Simulation summary

According to r2SCAN+rVV10, thiophene adsorbed on bare α-Al2O3(0001) (not dissociated, surface concentration 0.73E14 cm-2) has a deformation energy of the surface of 0.27 eV, a deformation energy of the adsorbate of 0.03 eV, an interaction energy of the deformed adsorbate and surface of -1.37 eV and a nonlocal dispersion term of the adsorption energy of -0.34 eV.
At the r2SCAN+rVV10 level, CF₂ adsorbed on Si(100)-(2×1) with one OH and one H per dimer, all OH on the same side of the row (not dissociated, surface concentration 0.85E14 cm-2) (remark: at best metastable, as a reacted form is lower in r2SCAN+rVV10) shows a deformation energy of the surface of 0.05 eV, a deformation energy of the adsorbate of 0.01 eV, an interaction energy of the deformed adsorbate and surface of -0.51 eV, a nonlocal dispersion term of the adsorption energy of -0.12 eV, a zero-point energy change on adsorption of 0.05 eV and a highest harmonic wavenumber of the adsorbate of 1247 cm-1.
According to r2SCAN+rVV10, AlCl₃ on Ge(111) whose top Ge atoms each carry one H (not dissociated, surface concentration 0.80E14 cm-2) has a deformation energy of the surface of 0.10 eV, a deformation energy of the adsorbate of 0.18 eV, an interaction energy of the deformed adsorbate and surface of -1.00 eV, a nonlocal dispersion term of the adsorption energy of -0.26 eV, a zero-point energy change on adsorption of 0.01 eV and a highest harmonic wavenumber of the adsorbate of 572 cm-1.
According to r2SCAN+rVV10, RuCp2 adsorbed on Si0.5Ge0.5(100)-(2×1), with one H on each dimer atom (coverage 0.82 per nm², intact) (remark: one random arrangement of the alloy) has a deformation energy of the surface of 0.00 eV, a deformation energy of the adsorbate of 0.00 eV, an interaction energy of the deformed adsorbate and surface of -0.54 eV and a nonlocal dispersion term of the adsorption energy of -0.43 eV.
At the r2SCAN+rVV10 level, atomic Cl/GaP(110), clean surface (at an adsorbate coverage of 0.80 per square nanometre) shows a deformation energy of the surface of 1.05 eV, an interaction energy of the deformed adsorbate and surface of -3.64 eV, a nonlocal dispersion term of the adsorption energy of -0.11 eV, a zero-point energy change on adsorption of 0.03 eV and a highest harmonic wavenumber of the adsorbate of 376 cm-1.
At the r2SCAN+rVV10 level, MeOH adsorbed on bare NiSi(010), in the setting Pnma, whose b is the shortest axis (coverage 0.89 per nm², intact) (remark: the thin slab distorts; the surface is metastable, as it has a lower form) shows a deformation energy of the surface of 0.05 eV, a deformation energy of the adsorbate of 0.11 eV, an interaction energy of the deformed adsorbate and surface of -1.27 eV, a nonlocal dispersion term of the adsorption energy of -0.22 eV, a zero-point energy change on adsorption of 0.03 eV and a highest harmonic wavenumber of the adsorbate of 3163 cm-1.
According to r2SCAN+rVV10, SiH₃(NiPr₂)(ads) on TiN(111) with oxygen termination (1 ML, next nitrogen sites) and an H:O ratio of 1:3 in the terminating layer, H being bound to O (not dissociated, surface concentration 1.08E14 cm-2) (remark: an idealized termination) has a deformation energy of the surface of 0.10 eV, a deformation energy of the adsorbate of 0.21 eV, an interaction energy of the deformed adsorbate and surface of -1.26 eV and a nonlocal dispersion term of the adsorption energy of -0.59 eV.
At the r2SCAN+rVV10 level, SiH(NMe2)3 adsorbed on 4H-SiC(0001), with one OH on each top Si atom (coverage 1.02 per nm², intact) (remark: an idealized termination) shows a deformation energy of the surface of 0.01 eV, a deformation energy of the adsorbate of 0.04 eV, an interaction energy of the deformed adsorbate and surface of -0.66 eV and a nonlocal dispersion term of the adsorption energy of -0.48 eV.
According to r2SCAN+rVV10, SiF₄/a-SiO₂ (dried surface, strained exposed Si, 1.4 free OH nm⁻²) (not dissociated, surface concentration 0.69E14 cm-2) (remark: one small patch, and a learned potential made the glass; the surface is metastable, as it has a lower form; at best metastable, as a reacted form is lower in r2SCAN+rVV10) has a deformation energy of the surface of 0.01 eV, a deformation energy of the adsorbate of 0.03 eV, an interaction energy of the deformed adsorbate and surface of -0.59 eV, a nonlocal dispersion term of the adsorption energy of -0.26 eV, a zero-point energy change on adsorption of 0.02 eV and a highest harmonic wavenumber of the adsorbate of 1024 cm-1.
At the r2SCAN+rVV10 level, EtCOOH adsorbed on diamond(100)-(2×1), with one H on each dimer atom (coverage 0.99 per nm², intact) shows a deformation energy of the surface of 0.00 eV, a deformation energy of the adsorbate of 0.00 eV, an interaction energy of the deformed adsorbate and surface of -0.38 eV and a nonlocal dispersion term of the adsorption energy of -0.28 eV.
According to r2SCAN+rVV10, CO₂ on hydroxylated bixbyite Y₂O₃(111) with 3.1 bridging OH per nm² (not dissociated, surface concentration 0.52E14 cm-2) has a deformation energy of the surface of 1.07 eV, a deformation energy of the adsorbate of 2.62 eV, an interaction energy of the deformed adsorbate and surface of -5.47 eV, a nonlocal dispersion term of the adsorption energy of -0.20 eV, a zero-point energy change on adsorption of 0.06 eV and a highest harmonic wavenumber of the adsorbate of 1627 cm-1.
According to r2SCAN+rVV10, H₂S adsorbed on bare θ-TaN(0001), ending in Ta (not dissociated, surface concentration 1.12E14 cm-2) (remark: the surface is metastable, as it has a lower form; at best metastable, as a reacted form is lower in r2SCAN+rVV10) has a deformation energy of the surface of 0.06 eV, a deformation energy of the adsorbate of 0.02 eV, an interaction energy of the deformed adsorbate and surface of -1.90 eV, a nonlocal dispersion term of the adsorption energy of -0.24 eV, a zero-point energy change on adsorption of 0.11 eV and a highest harmonic wavenumber of the adsorbate of 2422 cm-1.
According to r2SCAN+rVV10, ZnEt2 adsorbed on bare wurtzite ZnO(10-10) (coverage 0.54 per nm², intact) (remark: at best metastable, as a reacted form is lower in r2SCAN+rVV10) has a deformation energy of the surface of 0.58 eV, a deformation energy of the adsorbate of 1.29 eV, an interaction energy of the deformed adsorbate and surface of -3.65 eV and a nonlocal dispersion term of the adsorption energy of -0.47 eV.
At the r2SCAN+rVV10 level, N2H4 adsorbed on bare RuAl(110) (coverage 1.00 per nm², intact) shows a deformation energy of the surface of 0.15 eV, a deformation energy of the adsorbate of 0.34 eV, an interaction energy of the deformed adsorbate and surface of -2.14 eV, a nonlocal dispersion term of the adsorption energy of -0.27 eV, a zero-point energy change on adsorption of 0.08 eV and a highest harmonic wavenumber of the adsorbate of 3521 cm-1.
At the r2SCAN+rVV10 level, Hf(MeCp)2Me(OMe) adsorbed on W(110), with half a layer of O in threefold hollows (2×1) (not dissociated, surface concentration 0.59E14 cm-2) (remark: at best metastable, as a reacted form is lower in r2SCAN+rVV10) shows a deformation energy of the surface of 0.15 eV, a deformation energy of the adsorbate of 1.42 eV, an interaction energy of the deformed adsorbate and surface of -3.18 eV and a nonlocal dispersion term of the adsorption energy of -0.94 eV.
According to r2SCAN+rVV10, Hf(NMe2)4 adsorbed on β-Si3N4(0001) with 6.0 F and 6.0 NH per nm² (not dissociated, surface concentration 0.67E14 cm-2) has a deformation energy of the surface of 0.01 eV, a deformation energy of the adsorbate of 0.03 eV, an interaction energy of the deformed adsorbate and surface of -0.74 eV and a nonlocal dispersion term of the adsorption energy of -0.55 eV.